{"formula": "α-cristobalite SiO2(101) with 4.9 single silanols per nm²", "case": "band of the Si-O stretch of OH bonded to Ga and Si (one mode per cell) at the reacting site before the step Ga-O-H* + HfCl4 → Ga-O-HfCl3* + HCl (earlier: GaMe3 binds at O-H and loses Me as CH4, then H2O replaces the grafted group's Me with OH, releasing CH4 (twice)), 1.6 nm² cell", "xc": "r2SCAN+rVV10", "remark": "not checked against measurements", "infrared intensity I⊥ (per cell, field perpendicular to the surface plane) [km/mol]": 11}
{"formula": "amorphous indium gallium zinc oxide with an atomic ratio of In:Ga:Zn = 3:2:1", "case": "O atom (bonded to 4 In; 3.63 Å from the defect) at interstitial H (charge -1; as H on metal; nearest metals Ga at 1.6 Å, Ga at 2.9 Å, In at 3.0 Å, Zn at 3.5 Å and Ga at 3.5 Å)", "xc": "DFT-r2SCAN", "remark": "not checked against measurements; a learned potential made the glass; usually not the lowest form at this charge; without the cell's charged background, about 0.2 eV higher per unit of positive charge; with the core hole its sign may differ", "initial-state chemical shift of the O 1s binding energy from its mean in the defect-free film [eV]": 0.38, "initial-state contribution to the O 1s binding energy shift, referenced to the same atom with no defect present [eV]": -0.02}
{"formula": "amorphous oxide of Ga and Zn in the atomic ratio 5:1", "case": "O atom (bonded to 3 Ga; 3.81 Å from the defect) at interstitial H (charge -1; as a hydroxyl; nearest metals Ga at 2.4 Å, Ga at 2.5 Å, Ga at 2.6 Å, Ga at 3.1 Å and Ga at 3.2 Å)", "xc": "HSE06 on r2SCAN geometries", "remark": "such values missed their lab check; a learned potential made the glass; metals trap two of the electrons; includes a lasting rearrangement of the glass", "¹⁷O C_Q [MHz]": 6.33}
{"formula": "bare, unpassivated (111) Cu2O", "case": "C atom (in CH3; bonded to 3 H, and to O of the surface; one of 2 alike) of reacted AlMe3 (split into CH3Al (on O), CH3 (on O) and CH3CuO (with CuO from the slab, with no bond to the surface)), coverage = 0.81/nm2", "xc": "r2SCAN ΔSCF on r2SCAN+rVV10 geometries", "remark": "its lab check passed, but had no case like this; another termination may be more stable; the surface is metastable, as it has a lower form; includes a rearrangement of the slab; other products may be lower; less sure, as electrons probably drifted into a level that the hole pulls down", "C 1s core ionization energy (relative to the vacuum level of the surface with no adsorbate, calibrated using one experimental peak) [eV]": 291.22}
{"formula": "Y2O3 (amorphous)", "case": "reaction Y-O + HCl → Y-Cl + H-O of one molecule with one Y-O bond, 2.27 Å bond (low-product choice), Y attacked with 7 O neighbours, leaving O with 4 Y neighbours at 93°, 123° and 133° to the bond", "xc": "r2SCAN on r2SCAN+rVV10 geometries", "remark": "the same calculation in r2SCAN+rVV10 missed its lab check on reaction energies; a learned potential made the glass; other bonds change too; the search is unsure in glasses with a metal; the molecule falls apart with no barrier; the attacked bond doesn't fully break; includes a lasting rearrangement of the glass; includes a settling of the glass itself", "reaction energy relative to the gas-phase molecule and the pristine glass (negative = exothermic) [eV]": -1.93}
{"formula": "HfSiO4", "sg": "I4_1/amd", "case": "vanadium replacing Hf, net spin moment: 2 μB for charge -1, 3 μB for charge -2", "xc": "DD-r2SCAN", "remark": "such barriers missed their lab check, and real ones can be far lower", "electron capture barrier from Marcus theory (initial charge state -1) [eV]": 0.49}
{"formula": "second reaction intermediate (IM2) in the aqueous-phase Si–O scission of the SiO2 model cluster Si(OH)2F-OSi(OH)3 by H3PO4", "case": "6 further explicit waters, etchant at 1 mol/L, associative path; at this point: adduct", "xc": "ωB97M-V/SMD//B3LYP-D4", "Wiberg index of the scissile Si–O bond to the leaving group": 0.33, "IAO net charge q(Si) of the central atom [e]": 1.93, "q_IAO(leaving O) [e]": -0.87}
{"formula": "initially clean α-Al2O3(1-102) after 1:2 replacement of oxygen by chlorine (4.1 O nm⁻² replaced)", "case": "in-plane supercell area: 1.22 nm2", "xc": "r2SCAN+rVV10", "remark": "a rebuilt layer, which a real surface needn't reach", "broken back-bond count per simulation cell": 12}
{"formula": "Cu", "sg": "Fm-3m", "case": "solute element Co at the (111)-oriented free surface, Co adatom at an fcc hollow site on the terrace, unreconstructed vicinal (557) surface, A-type steps, terrace width 12.4 Å, one Co per 7.6 Å of step length", "xc": "DFT-PBEsol", "remark": "converged only to about 0.04 eV", "work function change relative to the clean surface [eV]": -0.36}
{"formula": "the reaction Ti(N(CH3)2)2Cl2* → Ti(N(CH3)2)Cl2* + N(CH3)2* on Si/Ti-terminated C54-TiSi2(131) (axes a < b < c)", "xc": "optB88-vdW//rev-vdW-DF2", "remark": "the same calculation in rev-vdW-DF2 missed its lab check; it probably has a faster way to split", "energy barrier for the surface reaction from the adsorbed initial state [eV]": 0.45, "transition-state energy relative to the gas-phase reactant [eV]": -2.88}
{"formula": "the reaction SiH3Cl* → SiH2Cl* + H* on Si-terminated NiSi2(111) precovered with 7.8 CO per nm²", "case": "1.15 nm² cell", "xc": "harmonic transition-state theory on optB88-vdW//rev-vdW-DF2", "remark": "the same calculation in rev-vdW-DF2 missed its lab check on clean surfaces' barriers; the layer has a lower arrangement that the search missed; the surface itself rearranges; counts from the reactant's rearranged layer; the layer is metastable", "log10 γ (reaction probability per gas-phase collision with the surface, no blocking by the layer, 300 °C)": -8.3}
{"formula": "bare rutile SnO2(110)", "case": "C atom (in C5HF6O2; bonded to 3 F and C; one of 2 alike) of reacted hexafluoroacetylacetone (enol) (split into C5HF6O2 (on Sn) and H (on O)), coverage 0.78 per nm²", "xc": "HSE06 ΔSCF on r2SCAN+rVV10 geometries", "remark": "not checked against measurements; other products may be lower", "C 1s core-level shift relative to C bonded to 3 F and C in gas-phase Hhfac, averaged over 2 such atoms [eV]": -0.83}
{"formula": "gaseous Ti(vinyl)4", "case": "name: tetravinyltitanium", "xc": "G0W0@ωB97X-D3(BJ)//ωB97X-D3(BJ)", "remark": "not checked against measurements", "binding energy of the occupied level numbered 13 from the HOMO, degenerate sets counted once [eV]": 24.0}
{"formula": "β-Si3N4(10-10) with 4.5 NH2 and 4.5 NH per nm²", "case": "band of the antisymmetric C-H stretch of CH3 bonded to N (the highest in wavenumber of 3 such; 5 modes per cell) at the reacting site after the step N-H* + Hf(NMe2)4 → N-Hf(NMe2)3* + HNMe2, 1.3 nm² cell", "xc": "r2SCAN+rVV10", "remark": "the product may have lower forms", "average length of the stretching bonds [Å]": 1.096, "longitudinal Cartesian force constant between the bonded atoms [eV/Å²]": 28.9}
{"formula": "a-HfO2 with F coverage of 6.7 nm⁻²", "case": "surface Hf atom (bonded to 3 O and 3 F, and to C of the adsorbate; 2.7 Å below the adsorbate-free surface's top heavy atom) beside intact adsorbed CO, coverage = 0.84/nm2", "xc": "r2SCAN on r2SCAN+rVV10 geometries", "remark": "one small patch, and a learned potential made the glass; the surface is metastable, as it has a lower form", "Bader charge on Hf in the ground state [e]": 2.67, "Bader charge of Hf with the core hole (hole charge included) [e]": 2.84}
{"formula": "amorphous La2O3", "case": "reaction La-O + H2 → La-H + H-O of one molecule with one La-O bond, at one 2.44 Å bond picked for a low transition state, with the attacked La bonded to 6 O, and the leaving O to 4 La at angles of 90°, 119° and 137° to the bond", "xc": "r2SCAN+rVV10", "remark": "a learned potential made the glass; other bonds change too; the attacked bond doesn't fully break", "ZPVE contribution to the reaction energy ΔEr (w.r.t. the gas-phase reactant and guest-free glass) [eV]": 0.18}
{"formula": "aqueous [Co(C4H5O6)(H2O)4]²⁺ ion", "case": "octahedral, singlet, ligand bound by 1 alcohol OH and 1 carboxyl O, protonated at alcohol O, carboxyl O and coordinated alcohol O; ligand, in any protonation state: L-tartrate", "xc": "B3LYP-D4/C-PCM with no outer waters", "length of the bond between Co and the carboxyl O of the ligand [Å]": 1.858, "d(Co–OH, ligand alcohol) [Å]": 1.912, "shortest Co–OH2 bond length [Å]": 1.912, "d_max(Co–OH2) [Å]": 1.945}
{"formula": "Ge", "case": "Nb at a substitutional site (Nb_{Ge}), at the measured lattice, charge -1, spin 1, about Td symmetry, nucleus: Ge with 3 Ge at 2.44 Å and 1 Nb at 2.53 Å, 2.53 Å from the atom with the most spin, mean of 4 alike", "xc": "r2SCAN on HSE06 geometries", "remark": "a mean over unlike nuclei or directions", "spin-up minus spin-down electron count in the atom's Voronoi cell [electrons]": 0.032}
{"formula": "pristine Ni(111)", "case": "ordered monolayer of the carboxylic acid C12H24O3 (R-COOH → RCOO* + ½ H2, R = 11-hydroxyundecyl), packing density 3.85 molecules/nm², 1 per supercell", "xc": "BEEF-vdW on rev-vdW-DF2 geometries", "remark": "not checked against measurements", "SAM formation energy per molecule vs the unfunctionalized surface and gas-phase precursor (negative if exothermic) [eV]": -1.44, "φ (uncoated substrate) [eV]": 5.28}
{"formula": "sinoite (Si2N2O)", "case": "interstitial K (K_{i}) diffusion, path: the lowest for long-range travel along one line, charge +1", "xc": "DFT-HSE06", "remark": "not checked against measurements", "barrier height for migration [eV]": 0.88, "migration volume ΔVm = ∂Em/∂P [Å³]": 1.5, "rate of change of the diffusion barrier with equibiaxial tensile strain in the (001) plane [meV/%]": -33, "strain coefficient of the migration energy under uniaxial tension along [100] [meV/%]": 18}
{"formula": "monoclinic ZrO2", "sg": "P2_1/c", "case": "complex formed by Nb replacing Zr and Y replacing Zr (Nb_{Zr}–Y_{Zr}), charge +1, spin 1/2, about C1 symmetry, nucleus: Y with 7 O at 2.18 to 2.36 Å, part of the defect, 2.36 Å from the atom with the most spin", "xc": "DFT-HSE06", "spin-up minus spin-down electron count in the atom's Voronoi cell [electrons]": -0.005, "net s-electron spin within the atom's projector augmented-wave sphere [electrons]": -0.001, "p-projected spin magnetization within the atom's PAW sphere [electrons]": -0.003, "integrated d spin density inside the atomic PAW sphere [electrons]": -0.006}
{"formula": "Ni adatom on the Se side of free-standing monolayer Janus 2H-MoSSe", "xc": "r2SCAN+rVV10", "remark": "not checked against measurements", "formation energy for charge state q = 0, with μ_Ni from face-centered cubic Ni [eV]": 2.11}
{"formula": "bare Si0.5Ge0.5(100), with buckled dimers (p(2×2))", "case": "surface Ge atom (bonded to 3 Si, and to Si of the adsorbate; 0.5 Å below the adsorbate-free surface's top heavy atom) beside reacted SiF4 (split into F3Si (on Ge) and F (on Si)), coverage 0.82 per nm²", "xc": "PBEsol ΔSCF on r2SCAN+rVV10 geometries", "remark": "its lab check passed, but had no case like this; one random arrangement of the alloy; a 3p hole stands in for the 3d one; other products may be lower", "Ge 3d5/2 core ionization energy (relative to the vacuum level of the surface with no adsorbate, calibrated using one experimental peak) [eV]": 34.15, "Ge 3d5/2 binding energy shift relative to the substrate peak [eV]": 0.23}
{"formula": "a single W adatom on Mo(110) with Ge in a quarter of its top layer", "xc": "transition-state theory on PBEsol with r2SCAN+rVV10's prefactor", "remark": "not checked against measurements; the added element's arrangement is assumed; the prefactor is assumed, and may be tenfold off", "Γex per path for adatom exchange with a surface atom at 25 °C [s⁻¹]": 950000, "Γex per path for adatom exchange with a surface atom at 100 °C [s⁻¹]": 1.8e+07, "Γex per path for adatom exchange with a surface atom at 250 °C [s⁻¹]": 5e+08, "Γex per path for adatom exchange with a surface atom at 400 °C [s⁻¹]": 3.2e+09}